Computed values

We ran HSE06 hybrid DFT on the (010) facet of triclinic Ba2Se3 (space group P-1, #2) (19.6 Å film) and found that its surface energy is 0.4 J/m2.

We ran vdW-DF3-opt1 on the (010) surface of SrCa5S6 (space group C2/m) (18.1 Å film) (remark: doubtful: it includes the strain energy of another functional's geometry) and found that its surface energy is 1.1 J/m2.

When the (100) facet of tetragonal GeSc2Te4 (space group I-4m2, #119) (5.8 Å film) is calculated with DFT (PBEsol), the surface energy is 0.3 J/m2.

When the (110) facet of orthorhombic In2SeS (space group Pmn21, #31) (7.6 Å film) is calculated with mBEEF (remark: doubtful: it includes the strain energy of another functional's geometry), the surface energy is 0.4 J/m2.

We ran MACE-MPA-0 (machine-learned potential) on the (010) facet of orthorhombic SnCdTlKTe4 (space group I222, #23) (4.2 Å film) and found that its surface energy is 0.1 J/m2.

We ran PET-MAD-S 1.6 (machine-learned potential) on the (010) facet of orthorhombic IrTiGe (space group Pnma, #62) (5.9 Å film) and found that its surface energy is 2.0 J/m2.

When the (110) facet of monoclinic Sn6CuAu3Pd2 (space group C2/m, #12) (8.2 Å film) is calculated with r2SCAN meta-GGA, the surface energy is 0.9 J/m2.

We ran MACE-MPA-0 (machine-learned potential) on the (100) surface of HfVO4 (space group Pmmm) (7.7 Å film) and found that its surface energy is 1.5 J/m2.

When the (110) facet of B2 PtSc (6.9 Å film) is calculated with PET-OMAD-S (machine-learned potential), the surface energy is 1.3 J/m2.

We ran HSE06 hybrid DFT on the (010) facet of monoclinic Cu2SbTe3 (space group Cc, #9) (7.3 Å film) (remark: doubtful: it includes the strain energy of another functional's geometry) and found that its surface energy is 0.1 J/m2.

We ran MACE-MPA-0 (machine-learned potential) on the (101) facet of tetragonal Sn4NiPd (space group P4/mmm, #123) (3.7 Å film) and found that its surface energy is 0.5 J/m2.

We ran PET-OMAD-S (machine-learned potential) on the (10-10) facet of hexagonal VCaGe3 (space group P63/mmc, #194) (15.9 Å film) and found that its surface energy is 0.9 J/m2.

We ran r2SCAN meta-GGA on the (110) facet of tetragonal AlRuMo (space group I4mm, #107) (8.3 Å film) and found that its surface energy is 2.6 J/m2.

We ran HSE06 hybrid DFT on the (11-20) facet of hexagonal CuCo5 (space group P-6m2, #187) (6.2 Å film) (remark: doubtful: it includes the strain energy of another functional's geometry) and found that its surface energy is 1.5 J/m2.

We ran r2SCAN meta-GGA on the (100) facet of tetragonal CuPd6As (space group I4/mmm, #139) (10.1 Å film) and found that its surface energy is 1.4 J/m2.

We ran PET-OMat-S (machine-learned potential) on the (110) facet of monoclinic TlBeCl3 (space group C2/m, #12) (20.4 Å film) and found that its surface energy is 0.1 J/m2.

We ran HSE06 hybrid DFT on the (001) facet of triclinic RhCa3Sr (space group P-1, #2) (7.0 Å film) (remark: doubtful: it includes the strain energy of another functional's geometry) and found that its surface energy is 0.5 J/m2.

When the (100) facet of tetragonal NiPdPtCo (space group I-4m2, #119) (7.5 Å film) is calculated with vdW-DF-cx (remark: doubtful: it includes the strain energy of another functional's geometry), the surface energy is 2.6 J/m2.

When the (11-20) surface of LaZnAsN (space group P63mc) (10.0 Å film) is calculated with DFT-LDA (remark: doubtful: it includes the strain energy of another functional's geometry), the surface energy is 0.9 J/m2.

We ran r²SCAN+D3(BJ)-ATM+SOC on the (110) facet of orthorhombic InAgAu2Y3Mg2 (space group Amm2, #38) (3.8 Å film) (remark: doubtful: it includes the strain energy of another functional's geometry) and found that its surface energy is 1.4 J/m2.

We ran r2SCAN meta-GGA on the (010) facet of orthorhombic Rh3Fe2Cr (space group Cmmm, #65) (11.2 Å film) (remark: doubtful: it includes the strain energy of another functional's geometry) and found that its surface energy is 1.8 J/m2.

We ran r2SCAN meta-GGA on the (100) surface of TaRuRhGa (space group I-4m2) (8.2 Å film) and found that its surface energy is 2.6 J/m2.

We ran HSE06 hybrid DFT on the (10-10) surface of Hf3Zr3GaSb2 (space group P-62m) (6.5 Å film) (remark: doubtful: it includes the strain energy of another functional's geometry) and found that its surface energy is 1.8 J/m2.

When the (11-20) facet of hexagonal FeTaB4 (space group P6/mmm, #191) (6.2 Å film) is calculated with DFT (PBEsol), the surface energy is 2.9 J/m2.